Computed values

We ran r²SCAN on Ga substituting for Al (next to 8 Al, 3 Mo and 1 W) in WMo2Al8 [C2/m] (1 in 24) and found that its density of states within about 0.4 eV of the Fermi energy is 0.172 states/eV per atom.

We ran r²SCAN on TiV5Pd3 [Fmm2] and found that its density of states within about 0.4 eV of the Fermi energy is 1.370 states/eV per atom and its enthalpy of mixing ΔH_mix from the I4/mmm end members Ti2Pd and V2Pd is 9.978 meV per atom.

We ran r²SCAN on a neutral Ta vacancy (site 3 of 3) in Ta5WAl2C4 [P-3m1] (48-atom cell) and found that its density of states within about 0.4 eV of the Fermi energy is 0.353 states/eV per atom.

We ran HSE06 on Zr substituting for Y (20-fold site) in Y3Ag2Al7 [R-3m] (16.7% Zr) and found that its density of states within about 0.4 eV of the Fermi energy is 0.276 states/eV per atom.

We ran r²SCAN on HfPt3Se6Te2 [P3m1] and found that its density of states within about 0.4 eV of the Fermi energy is 0.252 states/eV per atom.

We ran PBEsol on Mg4VN4 [P-43m, no. 215] and found that its density of states within about 0.4 eV of the Fermi energy is 0.338 states/eV per atom, its DOS spin polarization near EF is 84.29 %, its polycrystalline shear modulus in the Voigt-Reuss-Hill approximation is 78.34 GPa, its polycrystalline Young's modulus (Hill) is 196.5 GPa, its elastic modulus C11 is 248.0 GPa and its elastic modulus C12 is 75.83 GPa.

We ran PBEsol on Fe substituting for Ni in LaRh2NiB [P2/m] (1 in 6) and found that its density of states within about 0.4 eV of the Fermi energy is 0.273 states/eV per atom, its DOS spin polarization near EF is -35.64 %, its net magnetic moment of the simulation cell (spin only) is 1.096 μB and its largest local spin magnetic moment μ_spin is 1.192 μB.

We ran HSE06 on a neutral Sb vacancy defect (site 2 of 3) in Ca2Rh3CuSb4 [P-4m2, no. 115] (supercell size: 30 atoms) and found that its density of states within about 0.4 eV of the Fermi energy is 0.443 states/eV per atom.

We ran PBEsol on Pd6Ga6Al2Cd [R-3, no. 148] (remark: doubtful) and found that its density of states within about 0.4 eV of the Fermi energy is 0.273 states/eV per atom.

When Ca substituting for Sn in L12 Pt3Sn [Pm-3m] (1 in 8) is calculated with r²SCAN+SOC, the density of states within about 0.4 eV of the Fermi energy is 0.407 states/eV per atom.

We ran PBEsol on a neutral Zn vacancy defect in LaAg3Zn2 [P6/mmm, no. 191] (supercell size: 36 atoms) and found that its density of states within about 0.4 eV of the Fermi energy is 0.598 states/eV per atom.

When an Al substitutional on Zn in Ba3Au2Zn2P4 [P-3m1, no. 164] (1-in-8 replacement) is calculated with HSEsol, the density of states within about 0.4 eV of the Fermi energy is 0.174 states/eV per atom.

We ran SCAN on WTaPt2 [C2/m, no. 12] and found that its density of states within about 0.4 eV of the Fermi energy is 0.602 states/eV per atom.

When a Ga substitutional on Ge in LaFe3Ge2 [P6_3/mmc, no. 194] (1-in-12 replacement) is calculated with HSE06, the density of states within about 0.4 eV of the Fermi energy is 0.423 states/eV per atom, the DOS spin polarization near EF is -18.69 %, the net magnetic moment of the simulation cell (spin only) is 44.36 μB and the largest local spin magnetic moment μ_spin is 2.965 μB.

When a neutral Ni vacancy defect in SrMnNiGe2 [I-4m2, no. 119] (supercell size: 25 atoms) is calculated with PBEsol, the density of states within about 0.4 eV of the Fermi energy is 0.644 states/eV per atom, the DOS spin polarization near EF is 1.95 %, the net magnetic moment of the simulation cell (spin only) is 12.94 μB and the largest local spin magnetic moment μ_spin is 2.786 μB.

When Nb2Mn3Pd [P6_3/mmc, no. 194] is calculated with TM, the density of states within about 0.4 eV of the Fermi energy is 0.959 states/eV per atom.

When a Mn substitutional on Zr (next to 2 Nb and 6 Rh) in Zr6NbRh5 [C2/m, no. 12] (1-in-12 replacement) is calculated with AM05, the density of states within about 0.4 eV of the Fermi energy is 0.778 states/eV per atom, the DOS spin polarization near EF is 3.86 %, the net magnetic moment of the simulation cell (spin only) is 4.1 μB and the largest local spin magnetic moment μ_spin is 3.756 μB.

When a neutral Se vacancy (site 3 of 5) in ZrPt3Se5Te3 [P3m1] (36-atom cell) is calculated with HSE06, the density of states within about 0.4 eV of the Fermi energy is 0.248 states/eV per atom.

When a neutral W vacancy defect (next to 4 Mo and 4 W) in W3Mo4 [I4/mmm, no. 139] (supercell size: 35 atoms) is calculated with PBEsol, the density of states within about 0.4 eV of the Fermi energy is 0.576 states/eV per atom.

We ran PBEsol on a P substitutional on Si (site 1 of 5) in Ge8Si5C3 [Cm, no. 8] (1-in-15 replacement) and found that its density of states within about 0.4 eV of the Fermi energy is 0.202 states/eV per atom.

When a neutral Al-on-Pt antisite in Ir3PtAl4 [P4/mmm] (32-atom cell) is calculated with MVS, the density of states within about 0.4 eV of the Fermi energy is 0.218 states/eV per atom.

We ran HISS on a Co substitutional on Rh (site 1 of 3) in Sr2LaRh4Sb3 [C222, no. 21] (1-in-12 replacement) and found that its density of states within about 0.4 eV of the Fermi energy is 0.378 states/eV per atom, its DOS spin polarization near EF is 4.89 %, its net magnetic moment of the simulation cell (spin only) is 2.226 μB and its largest local spin magnetic moment μ_spin is 1.933 μB.

When a Na substitutional on vanadium in L12 VIr3 (1-in-8 replacement) is calculated with HSE06, the density of states within about 0.4 eV of the Fermi energy is 0.388 states/eV per atom.

When a Pb substitutional on Ta in TiTaW6 [P4/mmm, no. 123] (1-in-4 replacement) is calculated with HISS, the density of states within about 0.4 eV of the Fermi energy is 0.416 states/eV per atom.

We ran r²SCAN+SOC on TaNbSn [I4mm, no. 107] and found that its density of states within about 0.4 eV of the Fermi energy is 0.453 states/eV per atom.

When a C substitutional on N in Zr4N [Pm-3m, no. 221] (1-in-8 replacement) is calculated with OFR2, the density of states within about 0.4 eV of the Fermi energy is 0.875 states/eV per atom.

We ran r²SCAN+SOC on a Ta substitutional on Sn in delta-AuSn (1-in-16 replacement) and found that its density of states within about 0.4 eV of the Fermi energy is 0.394 states/eV per atom.

We ran r²SCAN+D3(BJ)-ATM on a neutral S vacancy defect (site 1 of 10) in Nb4MoS10 [R3m, no. 160] (supercell size: 45 atoms) and found that its density of states within about 0.4 eV of the Fermi energy is 0.526 states/eV per atom.

We ran r²SCAN+rVV10 on a Hg substitutional on Au in Sr2Pt3AuSi4 [P-4m2, no. 115] (1-in-4 replacement) and found that its density of states within about 0.4 eV of the Fermi energy is 0.387 states/eV per atom.

When the neutral Au self-interstitial in InAu2Bi [Pm, no. 6] (supercell size: 24 atoms) is calculated with r²SCAN, the density of states within about 0.4 eV of the Fermi energy is 0.359 states/eV per atom.

We ran HSE06 on Zn substituting for In (site 3 of 7) in In7N3P3As [Cm] (1 in 14) and found that its density of states within about 0.4 eV of the Fermi energy is 0.087 states/eV per atom.

We ran r²SCAN on a Pt substitutional on Ni in Ti2Ni2Zn3 [R-3m, no. 166] (1-in-8 replacement) and found that its density of states within about 0.4 eV of the Fermi energy is 0.456 states/eV per atom.